Calculated properties

Task: estimate the PBEsol result for RbKAuP in P2_1/m, monoclinic.
Answer: shear sound speed (polycrystalline) 1.414 km/s and Debye temperature from elastic wave velocities 153.7 K